HSE03 run on Ru3Sc4Si, (110)-oriented slab, thickness: approx. 9 Å, indexing: ordered cell finished: work function φ = 4.05 eV
HSE06 hybrid DFT run on Al4Ca2CuPd(010) (No. 38), 8.3 Å thick finished: work function φ = 3.85 eV